First-principles data

We ran PBEsol on the neutral V_Al defect in rhombohedral InAlO₃ (space group R3c, rhombohedral) (40-atom cell) and found that its avg. 1NN radial relaxation around the defect (+ outward, − inward) is 0.172 angstrom and its maximum change in position of a host atom is 0.298 angstrom.
We ran PBEsol on the neutral V_Mg defect (site 2 of 6) in trigonal MgAg (space group P3m1, trigonal) (48-atom cell) and found that its avg. 1NN radial relaxation around the defect (+ outward, − inward) is -0.023 angstrom and its maximum change in position of a host atom is 0.056 angstrom.
When a neutral Al-on-In antisite (site 1 of 3) in In4Ga3AlN8 (space group P-4) (32-atom cell) is calculated with PBE, the avg. 1NN radial relaxation around the defect (+ outward, − inward) is -0.216 angstrom and the maximum change in position of a host atom is 0.218 angstrom.
We ran PBE on a neutral Cu-on-Mg antisite in MgCu2 (space group Fd-3m) (24-atom cell) and found that its avg. 1NN radial relaxation around the defect (+ outward, − inward) is -0.037 angstrom and its maximum change in position of a host atom is 0.131 angstrom.
We ran PBE on a neutral Zn vacancy in Zn2La (space group Fd-3m) (24-atom cell) and found that its avg. 1NN radial relaxation around the defect (+ outward, − inward) is 0.066 angstrom and its maximum change in position of a host atom is 0.086 angstrom.
We ran PBEsol on a neutral S-on-Cu antisite in CuCrS2 (space group R3m) (under +3% of biaxial strain in the (0001) plane, 28-atom cell) and found that its avg. 1NN radial relaxation around the defect (+ outward, − inward) is 0.091 angstrom and its maximum change in position of a host atom is 0.479 angstrom.
When the neutral V_Mg defect (6-fold site) in tetragonal Mg₃Cu₂As₂Te (space group P4/mmm, tetragonal) (32-atom cell) is calculated with PBEsol, the avg. 1NN radial relaxation around the defect (+ outward, − inward) is 0.006 angstrom and the maximum change in position of a host atom is 0.142 angstrom.
When the neutral V_Bi defect in mullite-type Bi₂Al₄O₉ (30-atom cell) is calculated with PBEsol, the avg. 1NN radial relaxation around the defect (+ outward, − inward) is 0.240 angstrom and the maximum change in position of a host atom is 0.589 angstrom.